Compound, Symmetry, System, Functional, Density of states within about 0.4 eV of the Fermi level [states/eV per atom]
La2Pt3Al4Sn, P-4m2, "neutral Al-on-Pt antisite (4-fold site), 30-atom cell", DFT (r2SCAN), 0.503
Al2 Bi8 In1 Pb1 Sr4, No. 25, -, DFT-PBEsol, 0.449
Hf1 N4 Ta1 Ti2, No. 25, "neutral Ti_Ta center, calculated in a cell of 32 atoms", WC, 0.400
Pt5 Sn2, No. 123, "Au_Pt center (12-fold site), 1 out of 20", DFT (r2SCAN), 0.257